{"formula": "Mo2S3Se", "sg": "Pmm2", "xc": "GW (G0W0 from PBE)", "theoretical direct gap Eg,dir [eV]": 1.564}
{"formula": "orthorhombic Nb1 O8 Ta2 V1", "sg": "Pmmm", "xc": "PBEsol", "ΔEf [eV/atom]": -2.63}
{"formula": "monoclinic S1 Se1 Sn1", "sg": "C2/m", "case": "+1% uniaxial strain along [010]", "xc": "PBE+D3(BJ)", "maximum first-shell bond length around sulfur [Å]": 2.622, "average strain perpendicular to the loading direction [%]": -0.312}
{"formula": "cubic C4 Sn3 Zr1", "sg": "P-43m", "case": "+1.5% uniaxial strain along [001], other dimensions held", "xc": "SevenNet-0 (machine-learned potential)", "elastic strain energy [meV per atom]": 2.306, "longitudinal stress in uniaxial tension (+) or compression (−) [GPa]": 2.974}
{"formula": "orthorhombic ordered Hf0.25Zr0.75O2", "sg": "Amm2", "case": "-1% biaxial strain in the (010) plane", "xc": "r2SCAN", "average volume per atom [Å3/atom]": 11.1}
{"formula": "monoclinic Cd1 Mg1 O8 Si2 Zn2", "sg": "C2", "case": "-1% biaxial strain in the (010) plane", "xc": "WC", "remark": "doubtful", "hole effective mass mh* harmonically averaged over directions [mₑ]": 4.316}
{"formula": "As1 I1 Pd1 Pt1", "case": "2D slab, +2% biaxial strain in its plane", "xc": "PBE", "remark": "doubtful", "vacuum work function [eV]": 4.85}
{"formula": "hexagonal Al1 As1 B1 N1", "sg": "P-6m2", "xc": "PET-OMAD-S+D3(BJ) (machine-learned potential)", "incompressibility [GPa]": 85}
{"formula": "B1 CdS", "xc": "PET-OMAD-S (machine-learned potential)", "E − EZB [meV per atom]": 87.30}
{"formula": "monoclinic Cs4 S5 V2", "sg": "Cm", "case": "-2.4% biaxial strain in the (010) plane, other dimensions held", "xc": "PBEsol", "largest on-site spin moment [Bohr magnetons]": 1.406, "elastic strain energy [meV per atom]": 3.101, "average in-plane stress (tensile positive) [GPa]": -0.593}
{"formula": "clinopyroxene MgGeO3", "sg": "C2/c", "case": "at 3 GPa", "xc": "rev-vdW-DF2", "average electron effective mass [mₑ]": 0.35}
{"formula": "Y2SSe2", "sg": "P-6m2", "case": "+1% biaxial strain in the (0001) plane", "xc": "SCAN", "theoretical Eg [eV]": 1.21}